Computed values

formula, case, functional, remark, result
CCHCHCCHC adsorbed on Ni(111), -, optB88-vdW//rev-vdW-DF2, the same calculation in rev-vdW-DF2 missed its lab check, formation energy (against CH4(g) and H2(g)) 7.19 eV
Sc(CH₃C(CH₂)CH₃)Cl₂ on Al/Sc-terminated Al₃Sc(111), -, rev-vdW-DF2, this method missed its lab check, "formation energy (against Sc(s), CH4(g), HCl(g) and H2(g)) -2.65 eV"
MoCl adsorbed on Mo(110) with an N precoverage of 7.1 nm⁻², 1.12 nm² surface supercell, rev-vdW-DF2, this method missed its lab check on clean surfaces, "formation energy (against Mo(s), HCl(g) and H2(g)) -0.98 eV; change in adsorption energy from the clean surface (positive if weaker) -0.25 eV"
atomic H adsorbed on Ru(0001) precovered with 1.9 acac per nm², "1.59 nm² cell, acac: acetylacetonate", rev-vdW-DF2, this method missed its lab check on clean surfaces, formation energy (against H2(g)) -0.58 eV
interstitial F in amorphous InGaZnO4 of low density (4.75 g/cm³), "at a site where it rests at charge -1 as a fluoride ion, with F bonded to Ga at 2.06 Å, In at 2.18 Å, Fermi level at the conduction band minimum, against ½F2", DD-PBE0, a learned potential made the glass; not checked against measurements; one site in one model, formation energy (charge -1) -4.02 eV
interstitial O in amorphous In-Ga oxide (In:Ga = 3:1), "at a site where it rests at charge 0 as a peroxide ion, with O bonded to Ga at 2.07 Å, In at 2.25 Å, In at 2.61 Å, and O bonded to In at 2.05 Å, In at 2.19 Å, Fermi level at the conduction band minimum, against ½O2", HISS, "a learned potential made the glass; not checked against measurements, and a related check on crystals missed; a single hole may be bound too weakly; one site in one model", formation energy (charge -1) -0.08 eV
an interstitial O2 molecule in amorphous In-Ga-Zn oxide (In:Ga:Zn = 1:1:2), "at a site beside a void where it rests at charge 0 as a triplet O2 molecule, with O bonded to no metal, and O bonded to no metal, Fermi level at the conduction band minimum, against O2 gas", HSE06 (relaxed in HSE06), "a learned potential made the glass; not checked against measurements, and a related check on crystals missed; without dispersion; one site in one model", formation energy (charge 0) 0.93 eV; formation energy (charge -1) 0.24 eV
Mo(N(CH3)2)4(NH3) adsorbed on Mo/N-terminated β-Mo2N(001), -, r2SCAN+rVV10//rev-vdW-DF2, "the same calculation in rev-vdW-DF2 missed its lab check; may include the slab's own magnetism; some starts fell apart, so it may be short-lived", "formation energy (against Mo(s), CH4(g), NH3(g) and H2(g)) 4.93 eV"
CH₂CH/Rh(111), -, r2SCAN+rVV10//rev-vdW-DF2, the same calculation in rev-vdW-DF2 missed its lab check; the slab's lower magnetic state isn't used, formation energy (against CH4(g) and H2(g)) 1.58 eV
interstitial O in amorphous In-Ga-Zn oxide (In:Ga:Zn = 5:1:6), "at a site where it rests at charge 0 as a peroxide ion, with O bonded to Ga at 1.88 Å, In at 2.37 Å, and O bonded to Zn at 2.01 Å, Zn at 2.12 Å, In at 2.36 Å, Fermi level at the conduction band minimum, against ½O2", DD-PBE0, "a learned potential made the glass; not checked against measurements, and a related check on crystals missed; one site in one model; includes a lasting rearrangement of the glass", formation energy (charge -2) -1.11 eV
cyclo[CH(Si)CHCHCHCH] adsorbed on Ni/Si-terminated NiSi(010) (axes b < a < c), -, RPBE//rev-vdW-DF2, the same calculation in rev-vdW-DF2 missed its lab check, "formation energy (against SiH4(g), CH4(g) and H2(g)) 6.29 eV"
CH₃C(CH)CH₂ adsorbed on the Al/Ir termination of IrAl(110), -, optB88-vdW//rev-vdW-DF2, the same calculation in rev-vdW-DF2 missed its lab check, formation energy (against CH4(g) and H2(g)) 3.22 eV